Simulation summary

Compound, Space group, Functional, Magnetic moment [Bohr magnetons per atom]
Cd2TeS, P3m1, r²SCAN+rVV10, 0.0